First-principles data

When an isolated sheet of TiZr2S4Se2 in Cm (2L) is calculated with optB88-vdW, the E_vac − E_VBM is 6.11 eV.

When the AgAu (001) surface in Imma (t_film = 14.2 Å) is calculated with DFT-PBEsol, the γ_surf is 1.16 J m-2.

We ran DFT-PBEsol on RhMg2 in I4/mmm and found that its electronic density of states near the Fermi level (within about 0.2 eV) is 0.327 states/eV per atom and its mean Fermi speed is 7.329 10⁵ m/s.

We ran DFT-HSE06 on the (010) surface of Hf3P in Cmcm (10.2 Å film) and found that its electron work function is 4.03 eV.

When substitutional lanthanum on the titanium site in delta′-Ti2N (site fraction 1/20) is calculated with DFT-r2SCAN, the electronic density of states near the Fermi level (within about 0.4 eV) is 0.539 states/eV per atom.

We ran DFT-HSE06 on CdMgSSe in P3m1 and found that its calculated minimum direct band gap is 2.737 eV.

When Sb substituting for Cr (site 2 of 2) in Cr4AuGeC2 in P-6m2 (1 in 16) is calculated with PBEsol+DMFT (remark: doubtful: the result may owe much to the strain of another method's geometry), the largest persistent d-electron local moment in the paramagnet is 1.828 Bohr magnetons and the largest unscreened (instantaneous) d-shell local moment is 2.642 Bohr magnetons.

We ran r2SCAN+SOC on substitutional nitrogen on the carbon site in AlTa2HfC2 in P63/mmc (site fraction 1/16) and found that its electronic density of states near the Fermi level (within about 0.4 eV) is 0.262 states/eV per atom.

We ran DFT-PBEsol on Cu substituting for Nb in LiNbO2 in P63/mmc (1 in 8) and found that its calculated max. energy gap near E_F is 0.421 eV and its calculated HOMO-LUMO gap is 0.000 eV.

When the (100) surface of CaFeO2Cl in C2/m (4.7 Å film) is calculated with DFT-PBEsol (remark: not the ground state), the calculated bandgap energy is 0.00 eV.

We ran PET-MAD-S 1.6+D3(BJ) (machine-learned potential) on the (010) surface plane of imiterite (HgAg2S2) (t_film = 3.9 Å) and found that its γ_surf is 0.71 J m-2.

We ran DFT-r2SCAN on neutral interstitial hydrogen in rutile-type RuO2 (24 atoms per supercell) and found that its electronic density of states near the Fermi level (within about 0.4 eV) is 0.552 states/eV per atom.